optB88-vdW run on Ba2AuSb (P4/mmm) finished: average DOS within approximately ±0.4 eV of the Fermi level = 0.384 states/eV per atom
r2SCAN run on Sc2RhZn (Fm-3m), neutral point defect Sc_Zn, 32 atoms/cell finished: average DOS within approximately ±0.4 eV of the Fermi level = 0.671 states/eV per atom
WC run on Nb3W2Mo (P4/mmm) finished: average DOS within approximately ±0.4 eV of the Fermi level = 0.726 states/eV per atom
r2SCAN run on V2NbMoTe8 (Pmm2), Sn substituting for V (site 1 of 2), 1 in 4 finished: average DOS within approximately ±0.4 eV of the Fermi level = 0.481 states/eV per atom, spin polarization near the Fermi level = 6.05 %, max. atomic spin moment ms = 1.589 μ_B
r²SCAN+SOC run on TaWIr6 (P-6m2), neutral point defect H_i, 24 atoms/cell finished: average DOS within approximately ±0.4 eV of the Fermi level = 0.439 states/eV per atom
optB88-vdW run on MgSc4AgZn2 (R-3m), point defect Hg_Ag, 14.3% Hg-doped finished: average DOS within approximately ±0.4 eV of the Fermi level = 0.970 states/eV per atom
PBEsol run on MnFeCo2Ni4 (P4mm), neutral point defect V_Fe, 32 atoms/cell finished: average DOS within approximately ±0.4 eV of the Fermi level = 1.271 states/eV per atom, spin polarization near the Fermi level = -7.32 %, net spin magnetisation per cell = 39.23 μ_B, max. atomic spin moment ms = 2.842 μ_B
OFR2 run on Ta2WVS8 (Imm2), neutral Ta vacancy, 24-atom cell finished: average DOS within approximately ±0.4 eV of the Fermi level = 0.500 states/eV per atom
HISS run on Sc3Ru2Ga (P4/mmm) finished: average DOS within approximately ±0.4 eV of the Fermi level = 0.349 states/eV per atom
r²SCAN+SOC run on Sc2TiRh5B2 (P4/mbm), point defect P_B, 1 out of 8 finished: average DOS within approximately ±0.4 eV of the Fermi level = 0.297 states/eV per atom
r²SCAN+D3(BJ) run on AuCuSn2 (P1) finished: average DOS within approximately ±0.4 eV of the Fermi level = 0.355 states/eV per atom
r2SCAN run on Mo4Al3 (I4/mmm), neutral point defect V_Al (next to 4 Al and 10 Mo), 35 atoms/cell finished: average DOS within approximately ±0.4 eV of the Fermi level = 0.503 states/eV per atom
r²SCAN+D3(BJ) run on Ba3CaSn2O9 (P-3m1) finished: average DOS within approximately ±0.4 eV of the Fermi level = 0.815 states/eV per atom
LDA run on nine-layer rhombohedral barium ruthenate finished: average DOS within approximately ±0.4 eV of the Fermi level = 0.607 states/eV per atom
PBEsol run on SnGe2 (Cm) (remark: doubtful: the average over energy may be far from the value at the Fermi level itself, and can even change the other way) finished: average DOS within approximately ±0.4 eV of the Fermi level = 0.139 states/eV per atom
MGGAC run on titanium aluminide (I4_1/amd), neutral point defect V_Ti, 36 atoms/cell finished: average DOS within approximately ±0.4 eV of the Fermi level = 0.648 states/eV per atom